Calculated properties

compound, space group, system, theory, remark, result
Fe2PtNi9, No. 65, "Al replacing Ni (site 4 of 4), 11.1% Al-doped", GGA-PBEsol, -, spin polarisation near the Fermi level -41.71 %
Al4CoRu3, No. 229, -, RPBE, doubtful, density of states within about 0.4 eV of the Fermi level 0.719 states/eV per atom